* ordered Ga0.5Al0.5N (space group #26): HSE volume 11 Å^3/atom
* MgCa2BaSi2O8 (space group #147): r²SCAN ΔHf -3.3 eV per atom
* monoclinic CaSi2O5: HSE calculated energy band gap 7.0 eV
* Sn4AuPb11Te16 (space group #8), spin polarisation off: HSEsol ΔHf -0.3 eV per atom
* Zn2HgMgS4 (space group #82): r²SCAN ΔHf -0.9 eV per atom
* Li5Cu2Ge2 (space group P-3m1), (0001) surface: r²SCAN (remark: on (0001), O next to Li, H to Cu and Ge) E_ads(dissociated H2O, adjacent fragments, r2SCAN) -0.54 eV
* Pd3Mn2 (space group #65): r²SCAN ΔHf -0.5 eV per atom
* W3Ta5 (space group #123): r²SCAN bulk modulus K 240 GPa
* Sn3GeO5 (space group #4), temperature: 300, carriers: holes, doping: 19: r²SCAN AMSET hole mobility along the second-best axis at 300 K 10 cm²/Vs, relative contribution of polar optical phonons to hole scattering in the pure crystal at 300 K 98 %, 1/τ_POP (holes, pure crystal, 300 K) 199.2 per ps, hole mobility at p = 10¹⁹ cm⁻³ and 300 K (AMSET) 17 cm²/Vs, AMSET-predicted p-type electrical conductivity at a carrier density of 10¹⁹ cm⁻³ and T = 300 K 28 S/cm, peak thermoelectric power factor (PF) for holes along the most favorable axis calculated with AMSET at 300 K 6.3 μW/(cm K²)
* Ga3Cu2Mg (space group #99): r²SCAN ΔHf -0.1 eV per atom
* 1T-PtSe2 (space group P-3m1), (0001) surface: r²SCAN+rVV10 E_vac − E_VBM 5.2 eV
* Tl6Si2O7 (space group #147): DD-r²SCANH with spin-orbit coupling calculated energy band gap 2.5 eV
* Cd5Se4S (space group P3m1): HSE calculated direct gap Eg^dir 1.57 eV
* BaCu2S2 (space group I4/mmm), neutral Cu vacancy: r²SCAN total magnetic moment change ΔM upon vacancy formation 0.00 Bohr magnetons
* pyrochlore scandium disilicate (space group #227), interstitial C atom: the study of a defect (r²SCAN, against HSE06's band edges) ΔHf of the defect at EF = E_VBM + Eg/2 in its most favorable growth limit 6.53 eV, midgap interstitial formation energy E_form relative to the elemental phase 6.53 eV
* Ca2LaTaO6 (space group Pc), (10-1) surface: r²SCAN surface energy σ 1.2 J m⁻²
* Ca3Si2O7 (space group P21/c): r²SCAN+rVV10 ρ 3.02 g/cm³, decomposition energy (negative if stable) 5 meV per atom, cohesive energy (E_coh) 6.37 eV per atom; vs measured: density 2.99 g/cm³ (rankinite, from X-ray cell)
* (0 0 1)-oriented SnBiSe2I surface (space group #62): r²SCAN+rVV10 E_vac − E_VBM 5.8 eV
* Sn2La4Br3 (space group #164): optB86b-vdW calculated energy band gap 0.0 eV
* Sn2Sr5N6 (space group #15): HSE calculated direct gap Eg^dir 2.14 eV, calculated band-gap energy (incl. SOC) 2.14 eV, ρ 5.04 g/cm³, decomposition energy (negative if stable) 125 meV per atom
* Pd7Se4 (space group P21212), (100) surface, slab: large: RPBE sulfur adsorption energy calculated with the RPBE functional -0.80 eV
* Mg2HgCdS4 (space group I-4): r²SCAN+rVV10 volume 24 Å^3/atom
* (11-26)-oriented Fe7Sc3B2 surface (space group #166): r²SCAN surface energy σ 2.3 J m⁻²
* BeAg2SiTe4 (space group #82): HSEsol ΔHf -0.2 eV per atom
* GaTm2Ge (space group #11): r²SCAN bulk modulus K 86 GPa
* Ni3Ge2 (space group #166): r²SCAN bulk modulus K 163 GPa
* Sn5Y12S28 (space group #1): r²SCAN+rVV10 net magnetization 0.0 μ_B/atom
* (0001)-oriented alpha2-trititanium aluminide surface: r²SCAN CO adsorption energy (r2SCAN) -3.269 eV
* Ga4Mn3 (space group #123): r²SCAN largest atom-resolved magnetic moment 3.48 Bohr magnetons, magnetic polarization J 0.38 T, magnitude of the spin polarisation P at the Fermi energy 12 %, energetic preference for ferromagnetism over the lowest-lying alternative ordering -4 meV per magnetic atom
* MgZn2S3 (space group Fdd2), (100) surface: r²SCAN E_vac − E_VBM 6.4 eV
* GaIr2CaSi (space group #129): r²SCAN calculated energy band gap 0.0 eV
* LiYC2O6 (space group #122): r²SCAN net magnetization 0.0 μ_B/atom